optPBE-vdW gives neutral antisite Hf on the Pd sublattice (site 3 of 4) in LaHf2Pd9 (space group P4/mmm, #123) (24-atom cell) a density of states within about 0.4 eV of the Fermi level of 0.422 states/eV per atom.